r²SCAN on r²SCAN+rVV10 geometries run on F-terminated amorphous HfO2 (6.7 F nm⁻²), C atom (bonded to H, O and 2 C) of intact adsorbed iPrOH, coverage 0.84 per nm² (remark: one small patch, and a learned potential made the glass; the surface is metastable, as it has a lower form; a bond of the surface opens) finished: C Bader charge (ground state) = 0.50 e, final-state Bader charge of C, including the core-hole charge = -0.58 e, number of electrons gained by the adsorbate on core-hole formation from Bader analysis, which overestimates the charge transfer = 0.10
r²SCAN on r²SCAN+rVV10 geometries run on pristine Cu(111), C atom (bonded to N and 3 C; one of 2 alike) of intact adsorbed Mo(NtBu)2(NMe2)2, coverage 0.67 per nm² finished: C Bader charge (ground state) = 0.40 e, final-state Bader charge of C, including the core-hole charge = -0.68 e, number of electrons gained by the adsorbate on core-hole formation from Bader analysis, which overestimates the charge transfer = 0.58, spread of the C 1s initial-state shifts across like atoms (highest minus lowest) = 0.31 eV
r²SCAN on r²SCAN+rVV10 geometries run on non-crystalline Al2O3 carrying 7.2 OH per nm² of surface, C atom (bonded to 3 H and C; 5.3 Å above the adsorbate-free surface's top heavy atom; one of 3 alike) of intact adsorbed Zr(NEtMe)4, coverage 0.45 per nm² (remark: one small patch, and a learned potential made the glass; the surface is metastable, as it has a lower form; at best metastable, as a reacted form is lower; a bond of the surface opens) finished: C Bader charge (ground state) = 0.04 e, final-state Bader charge of C, including the core-hole charge = -1.08 e, number of electrons gained by the adsorbate on core-hole formation from Bader analysis, which overestimates the charge transfer = 0.08, spread of the C 1s initial-state shifts across like atoms (highest minus lowest) = 0.11 eV
DFT-r2SCAN run on baddeleyite (zirconia), oxygen-site carbon neighboring oxygen-site carbon, charge 0, on the O site with 4 Zr at 2.15 to 2.27 Å and the O site with 3 Zr at 2.05 to 2.16 Å, atom: C with 1 C at 1.37 Å and 3 Zr at 2.19 to 2.42 Å, part of the defect finished: net Bader charge on C in the ground state = -0.92 e
r²SCAN on r²SCAN+rVV10 geometries run on α-cristobalite SiO2(101) with 4.9 single silanols per nm², C atom (in C6H18N3V; bonded to 3 H and N; one of 6 alike) of the adsorbed product of the step O-H* + V(NMe2)4 → O-V(NMe2)3* + HNMe2, coverage 0.61 per nm² (remark: the product may have lower forms) finished: C Bader charge (ground state) = 0.35 e, final-state Bader charge of C, including the core-hole charge = -0.78 e, number of electrons gained by the adsorbate on core-hole formation from Bader analysis, which overestimates the charge transfer = 0.08, spread of the C 1s initial-state shifts across like atoms (highest minus lowest) = 0.23 eV
r²SCAN on r²SCAN+rVV10 geometries run on NH2- and NH-covered beta-phase Si3N4(0001) (6.0 and 6.0 per nm², respectively), C atom (in a molecule with no bond to the surface; bonded to 3 H and C; one of 3 alike) of intact adsorbed (2,4-dimethylpentadienyl)(ethylcyclopentadienyl)ruthenium, coverage 0.67 per nm² finished: C Bader charge (ground state) = 0.07 e, final-state Bader charge of C, including the core-hole charge = -1.11 e, number of electrons gained by the adsorbate on core-hole formation from Bader analysis, which overestimates the charge transfer = 0.05, spread of the C 1s initial-state shifts across like atoms (highest minus lowest) = 0.26 eV
DFT-r2SCAN run on 4H-silicon carbide, carbon-site fluorine neighboring silicon-site magnesium, 4H polytype, charge +1, on the Si site with 4 C at 1.88 to 1.89 Å and the C site with 4 Si at 1.88 to 1.90 Å finished: C Bader charge averaged over 2 atoms located 3.6 Å from the center of the defect = -2.74 e, C Bader charge averaged over 2 atoms located 3.9 Å from the center of the defect = -2.73 e, Si Bader charge averaged over 2 atoms located 3.9 Å from the center of the defect = 2.75 e, q_Bader(Si) for one atom 4.0 Å from the defect center = 2.73 e
r²SCAN on r²SCAN+rVV10 geometries run on pristine Ru(0001), C atom (bonded to 2 H and 2 C; one of 2 alike) of intact adsorbed BuPO3H2, coverage 0.63 per nm² finished: C Bader charge (ground state) = 0.06 e, final-state Bader charge of C, including the core-hole charge = -1.06 e, number of electrons gained by the adsorbate on core-hole formation from Bader analysis, which overestimates the charge transfer = 0.32, spread of the C 1s initial-state shifts across like atoms (highest minus lowest) = 0.34 eV
r²SCAN on r²SCAN+rVV10 geometries run on Ir(111), with a quarter layer of O in fcc hollows (2×2), C atom (bonded to N and 3 C) of intact adsorbed tBuNH2, coverage 0.98 per nm² finished: C Bader charge (ground state) = 0.34 e, final-state Bader charge of C, including the core-hole charge = -0.72 e, number of electrons gained by the adsorbate on core-hole formation from Bader analysis, which overestimates the charge transfer = 0.34